Simulation summary

monoclinic ZrO2 [P21/c, #14], Ti(Zr) center, charge +2, spin 1, about C1 symmetry, nucleus: Zr with 7 O at 2.02 to 2.33 Å, 2.33 Å from the atom with the most spin by DD-PBE0 on HSE06 geometries (remark: not checked against measurements; a lower, rearranged state exists) → ⁹¹Zr nuclear quadrupole coupling constant (NQCC) 29.9 MHz
HfZrO4 [Pc], Mg on Hf's site, polar orthorhombic phase, Hf and Zr in alternate (001) planes, charge -1, spin 1/2, about C1 symmetry, nucleus: Zr with 7 O at 2.01 to 2.28 Å, 2.28 Å from the atom with the most spin by DD-PBE0 on HSE06 geometries → ⁹¹Zr nuclear quadrupole coupling constant (NQCC) -35.2 MHz, N↑ − N↓ in the atom's Voronoi cell -0.010 electrons